Calculations on a S atom occupying a N lattice site next to a N vacancy in c-BN (charge +1, spin 1/2, about Cs symmetry, nucleus: S with 4 B at 1.79 to 1.87 Å, part of the defect, 2.95 Å from the atom with the most spin) with HSE (remark: a lower, rearranged state exists; the isotropic part lacks core polarization) yield a sulfur-33 hyperfine interaction principal value closest to zero of 6.60 MHz, a ³³S principal hyperfine coupling constant of intermediate magnitude of 6.96 MHz and a ³³S principal hyperfine coupling constant of largest magnitude of 13.1 MHz. Calculations on S at a substitutional site next to S at a substitutional site in C (No. 227) (charge -1, spin 1/2, about Cs symmetry, nucleus: S with 5 C at 1.79 to 1.92 Å and 1 S at 2.35 Å, part of the defect, 2.35 Å from the atom with the most spin) with HSE (remark: the isotropic part lacks core polarization) yield a sulfur-33 hyperfine interaction principal value closest to zero of 96.6 MHz, a ³³S principal hyperfine coupling constant of intermediate magnitude of 96.7 MHz and a ³³S principal hyperfine coupling constant of largest magnitude of 107 MHz. Calculations on a S atom occupying an O lattice site next to a Sr atom occupying a Hf lattice site in monoclinic HfO$_{2}$ (No. 14) (charge +1, spin 1/2, on the O site with 3 Hf at a mean 2.08 Å, about C1 symmetry, nucleus: S with 2 O at 1.66 to 2.03 Å, 3 Hf at 2.49 to 3.31 Å and 1 Sr at 2.74 Å, part of the defect and with the most spin) with HSE (remark: this charge is never the stable one; the isotropic part lacks core polarization) yield a sulfur-33 hyperfine interaction principal value closest to zero of 152 MHz, a ³³S principal hyperfine coupling constant of intermediate magnitude of 160 MHz and a ³³S principal hyperfine coupling constant of largest magnitude of 311 MHz.